Calculated properties

LaPd2Sn3 (space group Pbcm) was studied in r2SCAN, where its formation energy from the elements equals -0.74 eV atom⁻¹.

WRu₄Ga₃ (space group R3̄m, #166) was studied in r2SCAN, where its modulus of elasticity in shear equals 108 GPa, its elastic modulus (E) equals 284 GPa, its transverse contraction ratio equals 0.31, its density equals 11.9 g/cm^3, its bulk modulus (K) equals 252 GPa and its universal anisotropic index equals 0.01.

Within r2SCAN, ZrTaGaC (space group P6̄m2, #187) is found to have an incompressibility of 173 GPa.

Within r2SCAN, Zr₆AuTe₂ (space group P6̄2m, #189) is found to have a CIELAB lightness L* of 78, a colour parameter a* of 0.00, a b* value of 5 and a C* (CIELAB color) of 5.